Task: estimate the PBEsol result for FeB (P-6m2) (biaxially strained by +2.25% in the (11-20) plane).
Answer: density of states N(E) averaged over approximately E_F ± 0.2 eV 0.498 states/eV per atom, average band velocity magnitude at E_F 3.282 10⁵ m/s, strain energy 15.23 meV atom⁻¹ and average in-plane stress (σ_xx + σ_yy)/2 (tensile > 0) 13.31 GPa

Q: What does vdW-DF give for PtRhAl2 (I-4m2)?
A: The density of states N(E) averaged over approximately E_F ± 0.2 eV is 0.440 states/eV per atom and the average band velocity magnitude at E_F is 5.588 10⁵ m/s.

Task: estimate the PBEsol+SOC result for Mg3ZrIr4 (P4/mmm) (keeping the Mg3TaIr4 lattice).
Answer: density of states N(E) averaged over approximately E_F ± 0.2 eV 0.387 states/eV per atom

Task: estimate the SOGGA11 result for W2IrNi (Pmm2).
Answer: density of states N(E) averaged over approximately E_F ± 0.2 eV 0.684 states/eV per atom, average band velocity magnitude at E_F 4.115 10⁵ m/s, VRH shear modulus G 129.6 GPa, VRH-averaged elastic modulus E 337.1 GPa, Hill-averaged Poisson ratio 0.301 and polycrystalline longitudinal elastic wave velocity v_l 5.069 km/s

Task: estimate the r2SCAN+D3(BJ)-ATM result for LaPdAg2 (R3m).
Answer: density of states N(E) averaged over approximately E_F ± 0.2 eV 0.462 states/eV per atom and average band velocity magnitude at E_F 5.423 10⁵ m/s

Q: What does rSCAN give for Zr5In3 (Cmmm)?
A: The density of states N(E) averaged over approximately E_F ± 0.2 eV is 0.849 states/eV per atom.

Task: estimate the r2SCAN-L result for CsCl-type RhAl (biaxially strained by -1% in the (110) plane).
Answer: density of states N(E) averaged over approximately E_F ± 0.2 eV 0.298 states/eV per atom, average band velocity magnitude at E_F 5.350 10⁵ m/s, strain energy 3.337 meV atom⁻¹ and average in-plane stress (σ_xx + σ_yy)/2 (tensile > 0) -3.962 GPa

Q: What does MS2 give for RuPt2Zn (I-4m2)?
A: The density of states N(E) averaged over approximately E_F ± 0.2 eV is 0.760 states/eV per atom and the average band velocity magnitude at E_F is 2.286 10⁵ m/s.